Calculated properties

Formula & Case & Functional & Remark & Result \\
\hline
low-density a-InGaZnO$_{4}$ (ρ = 5.24 g/cm³) & Ga atom (bonded to 4 O; 3.33 Å from the defect) at an O vacancy (charge +2; the missing O was bonded to 2 In and 2 Zn; nearest metals Zn at 2.3 Å, In at 2.5 Å, Zn at 3.1 Å, Ga at 3.3 Å and In at 3.3 Å) & HSE06 on r²SCAN geometries & such values missed their lab check; a learned potential made the glass & ⁷¹Ga quadrupolar coupling constant C_Q 14.2 MHz \\
amorphous Ga$_{2}$O$_{3}$ & Ga atom (bonded to 5 O at 1.91 to 1.99 Å), quenched structure 2, no defects & LAK on r²SCAN geometries & such values missed their lab check; a learned potential made the glass & ⁷¹Ga quadrupolar coupling constant C_Q 16.4 MHz \\
amorphous In-Ga-Zn oxide (In:Ga:Zn = 4:2:3) & Ga atom (neighbours O at 1.87, 1.89, 1.93 and 1.94 Å; H at 1.81 Å; nearest metal In at 3.02 Å; 1.81 Å from the defect) at interstitial H (charge -1; as H on metal; nearest metals Ga at 1.8 Å, In at 1.8 Å, Zn at 2.5 Å, In at 2.8 Å and Ga at 2.8 Å) & HSE06 on r²SCAN geometries & such values missed their lab check; a learned potential made the glass; usually not the lowest form at this charge & ⁷¹Ga quadrupolar coupling constant C_Q -12.7 MHz; asymmetry parameter η of the electric field gradient tensor 0.34 \\